Calculated properties

HSE run on an O vacancy near the interface of amorphous La2O3 on amorphous SiO2, 5.8 Å into the amorphous SiO2 from interface 2, at a site bonded to 2 Si (remark: one site in one model; this method missed its lab check) finished: isotropic 29Si hyperfine splitting constant of the atom bearing the most spin density, in the +1 charge state = -1169.6 MHz
HSE run on a Si vacancy near the interface of Al2O3 on Si(001), 8.6 Å into the Si from interface 1, the upper (001) face of Si against Al2O3, at a site bonded to 4 Si (remark: one site in one model; the defect moves or rebonds away from this site; this method missed its lab check) finished: isotropic 29Si hyperfine splitting constant of the atom bearing the most spin density, in the -1 charge state = -275.9 MHz
HSE run on P on Si's site with added H near the interface of HfSiO4 on Si(001), 3.2 Å into the Si from interface 1, the upper (001) face of Si against HfSiO4 (remark: one site in one model; its depth differs with its charge; this method missed its lab check) finished: isotropic 29Si hyperfine splitting constant of the atom bearing the most spin density, in the +1 charge state = -61.3 MHz
HSE run on N on Si's site with added H near the interface of SiO2 on Si0.75Ge0.25(001) strained to Si, z = 3.8 Å into Si0.75Ge0.25, with z = 0 at interface 1 (remark: one site in one model; this method missed its lab check) finished: isotropic 29Si hyperfine splitting constant of the atom bearing the most spin density, in the -1 charge state = -444.7 MHz
HSE run on a Si vacancy near the interface of HfO2/SiO2 on Si0.75Ge0.25(001) strained to Si, 1.6 Å into the Si0.75Ge0.25 from interface 4, the lower (001) face of Si0.75Ge0.25 against SiO2, at a site bonded to 4 Si (remark: one site in one model; this method missed its lab check) finished: isotropic 29Si hyperfine splitting constant of the atom bearing the most spin density, in the -1 charge state = -515.2 MHz
HSE run on silicon vacancy close to the Si(001)/Si2N2O interface, site with 4 bonded Si neighbours, 3.5 Å into Si from interface 1 (remark: one site in one model; this method missed its lab check) finished: isotropic 29Si hyperfine splitting constant of the atom bearing the most spin density, in the -2 charge state = -204.9 MHz
HSE run on F on N's site with added H near the interface of Si3N4 on the polar faces of GaN, interface 1 (Si3N4 on Ga-polar GaN(0001)), 1.2 Å into the GaN (remark: one site in one model; its rebonding leaves an atom further out short of a bond; this method missed its lab check) finished: isotropic 29Si hyperfine splitting constant of the atom bearing the most spin density, in the 0 charge state = -1143.2 MHz
HSE run on SiO2/Ge(001) interface with a nearby oxygen vacancy, distance to interface 2 = 2.8 Å, in a-SiO2, Si coordination number 2 (remark: one site in one model; this method missed its lab check) finished: isotropic 29Si hyperfine splitting constant of the atom bearing the most spin density, in the +1 charge state = -1142.1 MHz
HSE run on near-interfacial Si_i defect in a SiO2/Si3N4 stack, distance 6.6 Å into a-Si3N4 from interface 2, bonding: 4 N (q = +4), 1 H + 2 N + 1 Si (q = -2) (remark: one site in one model; its rebonding leaves an atom further out short of a bond; the defect moves or rebonds away from this site; this method missed its lab check) finished: isotropic 29Si hyperfine splitting constant of the atom bearing the most spin density, in the +1 charge state = -944.7 MHz
HSE run on Si on C's site near the interface of nitrided SiO2 on the polar faces of 4H-SiC, 0.7 Å into the 4H-SiC from interface 1, the Si face, (0001), of 4H-SiC against nitrided SiO2, at a site bonded to 4 Si (remark: one site in one model; its rebonding leaves an atom further out short of a bond; this method missed its lab check) finished: isotropic 29Si hyperfine splitting constant of the atom bearing the most spin density, in the +3 charge state = -245.3 MHz
HSE run on interstitial hydrogen near the interface between Si4O5N2 and Si(001), distance to interface 1 = 0.0 Å, in a-Si4O5N2, CN(Si) = 1 at q = +1, CN(Si) = 1 at q = -1 (remark: one site in one model; its rebonding leaves an atom further out short of a bond; this method missed its lab check) finished: isotropic 29Si hyperfine splitting constant of the atom bearing the most spin density, in the 0 charge state = -253.4 MHz
HSE run on interstitial H near the interface of SiO2 on Si(001) under 1.5% biaxial compression, 1.4 Å into the amorphous SiO2 from interface 1, bonded to 1 Si at charge +1, bonded to 1 O at charge -1 (remark: one site in one model; its rebonding leaves an atom further out short of a bond; the H stays a proton, with its electrons on the stack's own atoms; this method missed its lab check) finished: isotropic 29Si hyperfine splitting constant of the atom bearing the most spin density, in the 0 charge state = -220.7 MHz